gallium monoarsenide (GaAs) in F-43m, no. 216, ordered Al-for-Ga substitution (1 per 4 Ga sites), P-43m Ga3AlAs4 cell, zero net charge, (111)[11-2] shear deformation with all other strains free to relax by RPBE -> true shear stress at a shear strain of 1.4% 0.45 GPa, true shear stress at a shear strain of 3.5% 1.09 GPa, true shear stress at a shear strain of 7% 2.06 GPa, true shear stress at a shear strain of 10.5% 2.89 GPa, true shear stress at a shear strain of 14% 3.59 GPa, true shear stress at a shear strain of 17.5% 4.18 GPa
gas-phase electron–Al(SiH3)Cl collision process yielding the Al(SiH3)⁺ fragment ion, a neutral Cl atom and 2 free electrons by PBE0-D3(BJ)//ωB97X-D3(BJ) (remark: not checked against measurements) -> thermochemical threshold E_th(0 K) 11.21 eV
diamond cubic Si in Fd-3m, S on Si's site next to interstitial N, charge +1, atom: N with 3 Si at 1.71 to 1.76 Å, part of the defect by HSE06 ΔSCF on r2SCAN geometries (remark: such values missed their lab check; one k-point can split like atoms by about 0.3 eV) -> ΔE_B(N 1s) relative to N_Si (q = -1) -0.22 eV
amorphous InGaZnO4 with a low mass density of 4.75 g cm⁻³, O atom (bonded to 3 In at 2.06 to 2.10 Å), non-defective cell, melt-quench realization 1 by r2SCAN with semicore states (remark: such values missed their lab check; a learned potential made the glass) -> electric quadrupole coupling constant C_Q of the O-17 nucleus 3.84 MHz
amorphous 1:1:4 indium-gallium-zinc oxide, O atom (bonded to 1 In and 3 Zn; 3.06 Å from the defect) at an O vacancy holding one H (charge -1; as H on metal; the missing O was bonded to 4 Zn; nearest metals Zn at 1.5 Å, Zn at 1.7 Å, In at 2.1 Å, Zn at 2.7 Å and Zn at 3.3 Å) by HSE06 on r2SCAN geometries (remark: such values missed their lab check; a learned potential made the glass; it may ionize in a larger cell; metals trap two of the electrons, and in HSE06 such forms are almost never as stable as charge +1) -> electric quadrupole coupling constant C_Q of the O-17 nucleus 3.03 MHz
Al at the Σ9 (111)/(-1-15)[1-10] asymmetric tilt grain boundary in fcc Cu, 1.0 solute atoms/nm² by PBEsol (remark: the same calculation in r2SCAN missed its lab check; a lower structure may exist) -> ΔE_seg of the lowest-energy segregation site vs. the most stable bulk Cu site (negative = favourable) -0.18 eV
product complex of the gas-phase abstraction MoH2Cp2 + Cl → MoHCp2 + HCl, spin doublet by r2SCAN-D4//ωB97X-D3(BJ) (remark: not checked against measurements) -> enthalpy relative to the separated reactants at 298 K -184.5 kJ mol⁻¹
Al7BN8 in Cm, no. 8, point defect Ga_{Al}, chemically ordered alloy, 4b position with a first shell of 4 N at a mean radius of 1.90 Å, each μ fixed at its elemental-phase value by rev-vdW-DF2 with HSE06 band edges (remark: not checked against measurements) -> energy of defect formation with the Fermi level at the gap centre 1.92 eV, stable charge state q at midgap E_F 0.00 e
amorphous Al2O3 film surface with an areal OH density of 7.2/nm², reaction [C5H9O2]* + MoO2Cl2 → Cl* + [C5H9O2]MoO2Cl* at a full inhibitor layer of pivalic acid (bound by tBuCOOH + OH* → C5H9O2* + H2O; 3.6 per nm²), slab cell with a surface area of 1.11 nm² by r2SCAN+rVV10 (remark: an unconfirmed saddle; one patch of a glass that a learned potential made; the slab has a lower form) -> reacting Mo–O bond distance at the saddle point 3.44 Å, reacting Cl–Al bond distance at the saddle point 3.22 Å, reacting Mo–Cl bond distance at the saddle point 2.26 Å, reacting O–Al bond distance at the saddle point 1.86 Å
amorphous 1:1:2 indium-gallium-zinc oxide, Zn atom (bonded to 3 O and 2 H; to 4 O without the defect; 1.91 Å from the defect) at an O vacancy holding two H (charge 0; as two H on metals; the missing O was bonded to 1 In, 1 Ga and 2 Zn; nearest metals In at 1.9 Å, Zn at 2.4 Å, Zn at 2.4 Å, Ga at 2.7 Å and Zn at 3.4 Å) by HSE06 on r2SCAN geometries (remark: such values missed their lab check; a learned potential made the glass; includes a lasting rearrangement of the glass) -> ⁶⁷Zn C_Q -29.5 MHz
amorphous HfO2 film surface with an areal OH density of 6.7/nm², reaction [C2H5O]* + Hf(OtBu)4 → OtBu* + [C2H5O]Hf(OtBu)3 (Hf(OtBu)4 = tetrakis(tert-butoxo)hafnium) at a full inhibitor layer of ethanol (bound by EtOH + OH* → C2H5O* + H2O; 5.9 per nm²), slab cell with a surface area of 1.19 nm² by optB88-vdW//r2SCAN+rVV10 (remark: not checked against measurements; crowded by its periodic images; from a constrained structure, not a true saddle; one patch of a glass that a learned potential made; the constraint may raise the top) -> E_a from the adsorbed state 2.96 eV
gas-phase reaction InMe2(NEt2) → InHMe2 + EtN=CHMe by transition-state theory on r2SCAN-D4//PBE0-D3(BJ) (remark: not checked against measurements) -> base-10 logarithm of the high-pressure limiting rate constant (in s⁻¹) at 200 °C 0.7, base-10 logarithm of the high-pressure limiting rate constant (in s⁻¹) at 300 °C 3.0, base-10 logarithm of the high-pressure limiting rate constant (in s⁻¹) at 400 °C 4.6
Mg2Ir5GeB2 in P4/mbm, no. 127 by r2SCAN -> a 9.407 Å, c-axis length 2.920 Å
AlB2-type HfB2 in P6/mmm by r2SCAN + Boltzmann transport with electron-phonon scattering (remark: this method missed its lab check) -> ρ_ph along the a axis at 295 K 4.52 μΩ cm, ρ_c(295 K), phonon-limited 5.52 μΩ cm, phonon-limited resistivity 3/Tr(σ) at 295 K 4.81 μΩ cm, electron mean free path at 295 K, ρλ/ρ_ph 45.2 nm
an interstitial O2 molecule in amorphous In-Ga-Zn oxide (In:Ga:Zn = 2:1:2), at a site beside a void where it rests at charge 0 as a triplet O2 molecule, with O bonded to Zn at 2.36 Å, and O bonded to no metal by r2SCAN (remark: a learned potential made the glass; not checked against measurements, and a related check on crystals missed; one site in one model; in a larger cell the conduction band may take its electrons) -> effective electron–electron correlation energy U 0.23 eV
gaseous LiBr, name: lithium bromide by binary-encounter-Bethe (BEB) theory on Hartree-Fock orbitals with an ωB97M-V threshold (remark: not checked against measurements) -> 70 eV total electron ionisation (EI) cross-section 7.21 Å², 100 eV total electron ionisation (EI) cross-section 6.48 Å², 200 eV total electron ionisation (EI) cross-section 4.63 Å², 500 eV total electron ionisation (EI) cross-section 2.51 Å², 1000 eV total electron ionisation (EI) cross-section 1.48 Å²